1. MnV4O5 [R-3m, #166]: r2SCAN+U D_calc 5.51 g/cm³, ΔE vs. competing phases 34 meV per atom
2. Fe4GeO8 [R3m, #160]: r2SCAN+U shear modulus G 18 GPa, elastic modulus 48 GPa
3. LiMnCrO4 [P3121]: r2SCAN+U maximum local magnetic moment 2.72 μB, volume magnetization μ0M 0.00 T, energy of the lowest non-ferromagnetic order relative to the ferromagnetic state -4 meV per magnetic atom
4. Ca2MgI6 [P-31m, #162]: DFT-HSE06 calculated direct gap Eg^dir 3.62 eV, calculated fundamental gap including spin–orbit effects 3.15 eV
5. La8Be7AlGe4Si4 [P6_3mc, #186]: DFT-r2SCAN atomic volume 21.1 Å3/atom
6. Rb3TlAt4 [R-3m, #166], (11-20) surface plane: r2SCAN+rVV10 γ_surf 0.22 J m⁻²
7. Ca2YP [P4/nmm, #129]: DFT-r2SCAN maximum local magnetic moment 0.04 μB, volume magnetization μ0M 0.01 T, abs(P(EF)) 3 %
8. Mn2InTiTe5 [P4/mmm]: r2SCAN+rVV10 maximum local magnetic moment 4.16 μB, volume magnetization μ0M 0.00 T, abs(P(EF)) 0.00 %, energy of the lowest non-ferromagnetic order relative to the ferromagnetic state -41 meV per magnetic atom
9. MgV2Se4 [P21/m]: r2SCAN+rVV10 D_calc 5.22 g/cm³, ΔE vs. competing phases 81 meV per atom, cohesive energy (E_coh) 4.27 eV atom⁻¹, D(EF) 0.25 per eV per atom
10. Cs2Ba3Bi4 [Pnma, #62], (021) surface plane: r2SCAN+rVV10 γ_surf 0.52 J m⁻²
11. Co3In3P4 [P2_1/m, #11]: r2SCAN+rVV10 D_calc 6.55 g/cm³, ΔE vs. competing phases 76 meV per atom, cohesive energy (E_coh) 4.02 eV atom⁻¹, D(EF) 0.33 per eV per atom
12. LaYSiS5 [P2_1/c, #14]: r2SCAN+rVV10 D_calc 3.90 g/cm³, ΔE vs. competing phases 42 meV per atom, cohesive energy (E_coh) 5.43 eV atom⁻¹